First-principles data

[rVV10] Zr₄S₅SeTe₂ (Pm), point defect As_S (site 5 of 5), 1 out of 15 (remark: doubtful): energy of substitution = 2.12 eV
[DFT-PBEsol] NiLaSb (P6₃/mmc), (112̄0) face, 10.9 Å slab: electronic density of states near the Fermi level (within about 0.2 eV) = 0.294 states/eV per atom